{"compound": "Co3PtPd2(100)", "space_group": "C2/m, #12", "system": "thickness t = 5.5 Å", "method": "HSE12s", "magnetic moment per atom [Bohr magnetons per atom]": 1.37}
{"compound": "RhAg2F8", "space_group": "C2/m", "method": "r²SCAN", "remark": "doubtful: it relaxed to a cell whose proportions differ from the given one's by over 8%", "magnetic moment per atom [Bohr magnetons per atom]": 0.27}
{"compound": "FePtCu2", "space_group": "P4mm", "method": "LDA", "magnetic moment per atom [Bohr magnetons per atom]": 0.71}
{"compound": "Fe2Co2Pd", "system": "thin (101)-oriented layer, ~11 Å thick, indexed on the ordered crystal's axes, outermost Co replaced by Mn", "method": "r²SCAN", "magnetic moment per atom [Bohr magnetons per atom]": 2.18}
{"compound": "Cs2NiBr5(100)", "space_group": "I4mm, #107", "system": "thickness t = 11.3 Å", "method": "PBEsol", "magnetic moment per atom [Bohr magnetons per atom]": 0.12}
{"compound": "Co3NiCu3", "space_group": "R3m", "system": "(11-20) surface, 6.2 Å film", "method": "r²SCAN", "magnetic moment per atom [Bohr magnetons per atom]": 0.92}
{"compound": "TaMoFe4(10-10)", "space_group": "P-3m1, #164", "system": "thickness t = 8.1 Å", "method": "r²SCAN", "remark": "doubtful", "magnetic moment per atom [Bohr magnetons per atom]": 1.41}
{"compound": "ScCo", "space_group": "Pm-3m, #221", "method": "r²SCAN", "magnetic moment per atom [Bohr magnetons per atom]": 0.10}
{"compound": "Cs3RbRhO4", "space_group": "Cm", "method": "r²SCAN", "magnetic moment per atom [Bohr magnetons per atom]": 0.33}
{"compound": "CoPt2Pd(11-20)", "space_group": "R-3m, #166", "system": "thickness t = 4.1 Å", "method": "WC", "magnetic moment per atom [Bohr magnetons per atom]": 0.87}
{"compound": "MnPdP", "space_group": "P4/nmm", "system": "(100) surface, 3.6 Å film", "method": "HSE12s", "magnetic moment per atom [Bohr magnetons per atom]": 1.33}
{"compound": "Ir3Co4Pt", "space_group": "P4mm", "system": "(110) surface, 9.3 Å film", "method": "r²SCAN", "magnetic moment per atom [Bohr magnetons per atom]": 1.34}
{"compound": "Y2CoMnO6", "space_group": "P21/c", "system": "(010) surface, 8.3 Å film", "method": "r2SCAN+rVV10", "magnetic moment per atom [Bohr magnetons per atom]": 0.66}
{"compound": "IrPtCo6Si4", "space_group": "Pm, #6", "method": "HSE06", "magnetic moment per atom [Bohr magnetons per atom]": 0.46}
{"compound": "U2Rh2In", "space_group": "P4/mbm, #127", "method": "LDA", "magnetic moment per atom [Bohr magnetons per atom]": 0.38}
{"compound": "SrMnPdAs2(100)", "space_group": "I-4m2, #119", "system": "thickness t = 4.2 Å", "method": "HSE06", "magnetic moment per atom [Bohr magnetons per atom]": 0.71}